First-principles data

Calculations on R-3 NiTiO3(0001) on P-3m1 BaMg2Bi2(0001) with r2SCAN+rVV10 with HSE06 band edges yield a barrier height for holes going from NiTiO$_3$ to BaMg$_2$Bi$_2$ of -3.20 eV and a barrier height for electrons going from BaMg$_2$Bi$_2$ to NiTiO$_3$ of 0.392 eV.